DFT results

We ran RPBE//r²SCAN+rVV10 on the etch step (*Si)GeCl3 + HCl(g) → *SiH + GeCl4(g) (HCl breaking the last Ge-Si back bond; once the site has reacted with 2 Cl2; Ge in place of the reacting Si atom) on Si(100) 2×1 with both atoms of every dimer bearing one Cl (A = 1.18 nm² per surface cell) (remark: r2SCAN+rVV10 missed its lab check on barriers; includes the strain of a crowded layer) and found that its forward barrier measured from an intermediate is 1.04 eV, its ΔE_TS (relative to the separated reactants) is -0.57 eV and its reverse barrier from the adsorbed products is 2.96 eV.